B2 PbTe (with the lattice vectors of InTe) was studied in WC, where its density of states within about 0.2 eV of the Fermi level equals 0.621 states/eV per atom and its mean Fermi velocity equals 6.908 10⁵ m/s.
rock-salt HfN (Fm-3m) was studied in revPBE, where its density of states within about 0.2 eV of the Fermi level equals 0.316 states/eV per atom and its mean Fermi velocity equals 10.52 10⁵ m/s.
Within DFT-PBE, SiIn (P6_3mc) is found to have a density of states within about 0.2 eV of the Fermi level of 0.447 states/eV per atom and a mean Fermi velocity of 8.147 10⁵ m/s.
In2TeSe (P4/mmm) was studied in DFT-PBEsol (remark: doubtful: the k-mesh, or the interpolation on it, may be too coarse), where its density of states within about 0.2 eV of the Fermi level equals 0.495 states/eV per atom and its mean Fermi velocity equals 7.043 10⁵ m/s.
TaNb2P3 (P-3m1) was studied in DFT-PBEsol, where its density of states within about 0.2 eV of the Fermi level equals 0.685 states/eV per atom.
Within TPSS, RbCuAlN2 (P-4m2) is found to have a density of states within about 0.2 eV of the Fermi level of 0.334 states/eV per atom, a spin polarisation near the Fermi level of 32.97 % and a largest spin moment on one atom of 0.364 μB.
GeSi3C3Sn (P3m1) (at 4.5 GPa) was studied in r2SCAN+rVV10, where its density of states within about 0.2 eV of the Fermi level equals 0.197 states/eV per atom.
Within DFT-PBEsol, TiNbSi2 (Pmmm) is found to have a density of states within about 0.2 eV of the Fermi level of 0.583 states/eV per atom and a mean Fermi velocity of 4.645 10⁵ m/s.
Within DFT-PBE, SnC (Fm-3m) is found to have a density of states within about 0.2 eV of the Fermi level of 0.445 states/eV per atom and a mean Fermi velocity of 6.600 10⁵ m/s.
Within DFT-PBEsol, Sb3N5 (Imm2) (remark: doubtful: it relaxed to a cell whose proportions differ from the given one's by over 8%) is found to have a density of states within about 0.2 eV of the Fermi level of 0.171 states/eV per atom.
ReTe2 (P6_3/mmc) was studied in DFT (LDA), where its density of states within about 0.2 eV of the Fermi level equals 0.910 states/eV per atom.
Within r2SCAN+D4, AgCu (P3m1) (-2.25% biaxial strain in the (11-20) plane) is found to have a density of states within about 0.2 eV of the Fermi level of 0.270 states/eV per atom and a mean Fermi velocity of 11.72 10⁵ m/s.
Within PBE+D3(BJ), WReSe4 (P-6m2) is found to have a density of states within about 0.2 eV of the Fermi level of 0.560 states/eV per atom, a spin polarisation near the Fermi level of 2.95 % and a largest spin moment on one atom of 0.098 μB.
Within DFT-PBE, NiAl (P-6m2) is found to have a density of states within about 0.2 eV of the Fermi level of 0.387 states/eV per atom and a mean Fermi velocity of 6.199 10⁵ m/s.
Within DFT-PBEsol, InPb4Te5 (I4/mmm) (-1% [100] uniaxial strain) (remark: doubtful: the k-mesh, or the interpolation on it, may be too coarse) is found to have a density of states within about 0.2 eV of the Fermi level of 0.160 states/eV per atom.
Ru2NiAg (R-3m) was studied in revTPSS, where its density of states within about 0.2 eV of the Fermi level equals 1.298 states/eV per atom and its mean Fermi velocity equals 3.129 10⁵ m/s.
Within PW91, PtPdAuCd (P2/m) (under biaxial strain of +1.5% in the (001) plane) is found to have a density of states within about 0.2 eV of the Fermi level of 0.502 states/eV per atom and a mean Fermi velocity of 5.788 10⁵ m/s.
Co3Ag3Sn2 (R3m) was studied in DFT-PBE, where its density of states within about 0.2 eV of the Fermi level equals 0.863 states/eV per atom, its spin polarisation near the Fermi level equals -51.81 % and its largest spin moment on one atom equals 1.734 μB.
Mg2PdAg (P4/mmm) ((110) plane strained biaxially by +3.6%, remaining dimensions unchanged) was studied in DFT-PBE, where its density of states within about 0.2 eV of the Fermi level equals 0.363 states/eV per atom, its mean Fermi velocity equals 9.478 10⁵ m/s, its energy relative to the unstrained cell equals 21.27 meV/atom and its mean in-plane stress, positive in tension equals 4.997 GPa.
PtTe (R-3m) (under biaxial strain of +2% in the (0001) plane) was studied in r2SCAN+rVV10, where its density of states within about 0.2 eV of the Fermi level equals 0.471 states/eV per atom and its mean Fermi velocity equals 8.252 10⁵ m/s.
Within DFT-r2SCAN, PtAu (R-3m) is found to have a density of states within about 0.2 eV of the Fermi level of 0.517 states/eV per atom, a mean Fermi velocity of 7.074 10⁵ m/s, a shear modulus (Hill average) of 47.20 GPa, a Young's modulus (Hill average) of 131.7 GPa, an elastic constant C11 of 314.3 GPa and an elastic constant C12 of 167.8 GPa.
Ti2GaSeS2 (C2) (+1.2% [010] uniaxial strain) was studied in DFT-PBEsol, where its density of states within about 0.2 eV of the Fermi level equals 0.654 states/eV per atom, its energy relative to the unstrained cell equals 0.634 meV/atom and its uniaxial stress, positive in tension equals 1.074 GPa.
simple cubic Bi was studied in rVV10, where its density of states within about 0.2 eV of the Fermi level equals 0.604 states/eV per atom and its mean Fermi velocity equals 15.66 10⁵ m/s.
MoTaAs3 (C2/m) (-1% [100] uniaxial strain) was studied in PW91, where its density of states within about 0.2 eV of the Fermi level equals 0.413 states/eV per atom.